First-principles data

LAK on r2SCAN geometries predicts that an O atom (bonded to 2 In and 1 Ga; 2.01 Å from the defect) at interstitial H (charge +1; as a hydroxyl; nearest metals Ga at 2.4 Å, Zn at 2.4 Å, In at 3.1 Å, Ga at 3.3 Å and Ga at 3.3 Å) in low-density amorphous InGaZnO4 (5.24 g/cm³) (remark: such values missed their lab check; a learned potential made the glass) has a quadrupole coupling C_Q of ¹⁷O of 3.96 MHz. r2SCAN meta-GGA predicts that an O atom (bonded to 4 Ga at 1.85 to 2.10 Å) in am-Ga2O3 (quenched structure 4, no defects) (remark: such values missed their lab check; a learned potential made the glass) has a quadrupole coupling C_Q of ¹⁷O of 2.83 MHz and a field-gradient asymmetry η of 0.66. HSE06 on r2SCAN geometries predicts that an O atom (bonded to 2 Ga and 1 Zn; 3.71 Å from the defect) at interstitial H (charge -1; as H on metal; nearest metals Zn at 1.7 Å, In at 1.9 Å, Zn at 3.2 Å, Ga at 3.3 Å and Ga at 3.3 Å) in amorphous oxide with a metal composition of In:Ga:Zn = 1:1:2 (remark: such values missed their lab check; a learned potential made the glass; usually not the lowest form at this charge) has a quadrupole coupling C_Q of ¹⁷O of 5.45 MHz. HSE06 on r2SCAN geometries gives an O atom (bonded to 1 Ga and 2 Zn; 3.37 Å from the defect) at interstitial H (charge -1; as a hydroxyl; nearest metals Ga at 2.4 Å, Zn at 2.5 Å, Zn at 2.5 Å, Zn at 2.6 Å and Zn at 3.0 Å) in a-Ga-Zn-O (cation ratio Ga:Zn = 1:2) (remark: such values missed their lab check; a learned potential made the glass; it may ionize in a larger cell; metals trap two of the electrons, and in HSE06 such forms are almost never as stable as charge +1) a quadrupole coupling C_Q of ¹⁷O of 4.90 MHz.